{"compound": "amorphous InGaZnO4", "system": "O atom (neighbours Ga at 2.07 Å (which has 5 O), In at 2.09 Å (5 O), In at 2.13 Å (6 O), Zn at 2.27 Å (5 O)), 1 eV broadening applied, energies calibrated with the experimental ZnO peak, for defect-free quenched realization 7 after reorganising to a lower-energy structure", "method": "r2SCAN with half a core hole", "remark": "not checked against measurements; a learned potential made the glass", "O K-edge absorption cross section at the 1st of 2 peaks [Mb]": 0.81, "oxygen K-edge photoabsorption cross section at peak 2 of 2 [Mb]": 1.02}